DFT results

r2SCAN ΔSCF on r2SCAN+rVV10 geometries run on α-cristobalite SiO2(101) with 4.9 single silanols per nm², C atom (in a molecule with no bond to the surface; bonded to 3 H and O; one of 3 alike) of intact adsorbed SiPh(OMe)3, coverage 0.61 per nm² (remark: its lab check passed, but had no case like this) finished: C 1s BE (vs. E_vac of the adsorbate-free surface, one-point calibration to experiment) = 292.45 eV